DFT results

According to r2SCAN+rVV10 shifted to the HSE06 gap, Pb3SeS2 (C2/c) has a theoretical absorption onset relative to the band gap of 0.17 eV, a direct absorption onset at α = 10 μm⁻¹ of 1.89 eV, an α_direct at λ = 589 nm of 15 per μm and a photovoltaic efficiency limit of a 0.5 μm film from direct optical transitions of 22.3 %.

At the r2SCAN shifted to the HSE06 gap level, RbScPb (P4/nmm) shows a theoretical absorption onset relative to the band gap of 0.05 eV, a direct absorption onset at α = 10 μm⁻¹ of 1.41 eV, an α_direct at λ = 589 nm of 28 per μm and a photovoltaic efficiency limit of a 0.5 μm film from direct optical transitions of 31.5 %.

At the r2SCAN+rVV10 shifted to the HSE06 gap level, NaBi2US6 (R3) shows a theoretical absorption onset relative to the band gap of 0.57 eV, a direct absorption onset at α = 10 μm⁻¹ of 2.86 eV, an α_direct at λ = 589 nm of 0.00 per μm and a photovoltaic efficiency limit of a 0.5 μm film from direct optical transitions of 10.2 %.

According to r2SCAN+U shifted to the HSE06 gap, Zn₂Mn₉O₁₃ (P1̄, triclinic) has a theoretical absorption onset relative to the band gap of 0.17 eV, a direct absorption onset at α = 10 μm⁻¹ of 1.22 eV, an α_direct at λ = 589 nm of 7.3 per μm and a photovoltaic efficiency limit of a 0.5 μm film from direct optical transitions of 22.6 %.

At the r2SCAN+rVV10 shifted to the HSE06 gap level, C₂₀H₃₂Cl₂CuN₄O₁₂ (P1̄, triclinic) shows a theoretical absorption onset relative to the band gap of 0.37 eV, a direct absorption onset at α = 10 μm⁻¹ of 3.18 eV, an α_direct at λ = 589 nm of 0.00 per μm and a photovoltaic efficiency limit of a 0.5 μm film from direct optical transitions of 4.3 %.

At the r2SCAN+rVV10 shifted to the HSE06 gap level, Rb₃Nb₂AsSe₁₁ (Cc, monoclinic) shows a theoretical absorption onset relative to the band gap of 0.07 eV, a direct absorption onset at α = 10 μm⁻¹ of 2.07 eV, an α_direct at λ = 589 nm of 11 per μm and a photovoltaic efficiency limit of a 0.5 μm film from direct optical transitions of 21.3 %.

At the r2SCAN shifted to the HSE06 gap level, La₂CuScS₅ (Pnma, orthorhombic) shows a theoretical absorption onset relative to the band gap of 0.80 eV, a direct absorption onset at α = 10 μm⁻¹ of 3.05 eV, an α_direct at λ = 589 nm of 0.86 per μm and a photovoltaic efficiency limit of a 0.5 μm film from direct optical transitions of 16.6 %.

According to r2SCAN+U+rVV10 shifted to the HSE06 gap, CaMnCl₆ (C2, monoclinic) has a theoretical absorption onset relative to the band gap of 0.37 eV, a direct absorption onset at α = 10 μm⁻¹ of 2.64 eV, an α_direct at λ = 589 nm of 0.00 per μm and a photovoltaic efficiency limit of a 0.5 μm film from direct optical transitions of 13.4 %.